Simulation summary

| crystal | symmetry | case | functional | remark | result |
|---|---|---|---|---|---|
| Mg-doped layered hexagonal ZnO (8.33% of cation sites, layers held flat) | - | stress-free, one quasi-random Zn44Mg4O48 cell | r²SCAN+rVV10 | - | average volume per cation 22.36 Å³; c/a 1.293 |
| aqueous-phase H₂PO₄⁻ attack cleaving the B–O linkage of a B(OH)₂-OSi(OH)₃ cluster representing borosilicate glass | - | 3 further explicit waters, etchant at 1 mol/L, associative path | ωB97M-V/SMD//B3LYP-D4 | this method missed its lab check | electronic energy of the exit-channel complex relative to the separated-reactant asymptote -63.5 kJ mol⁻¹ |
| alpha-quartz SiO₂ | P3₂21 | Ge–B complex (GeSi–BSi), charge 0, spin 1/2, about C1 symmetry, nucleus: Si with 4 O at 1.61 to 1.62 Å, 3.65 Å from the atom with the most spin | PBEsol on HSE06 geometries | the isotropic part lacks core polarization | A_iso(²⁹Si) 1.75 MHz; anisotropic part b of the silicon-29 hyperfine interaction (where A∥ = a + 2b) -0.34 MHz |
| gas-phase dissociative ionization e⁻ + RuCpH(CO)2 → RuH(CO)2⁺ + Cp + 2 e⁻ | - | - | PBE0-D3(BJ)//ωB97X-D3(BJ) | not checked against measurements | 0 K thermochemical limit for the reaction 11.92 eV |